gallium monophosphide (P6_3mc) (wurtzite phase, under uniaxial tensile stress in the [0001] direction) was studied in r2SCAN, where its tensile modulus at low strain equals 187 GPa.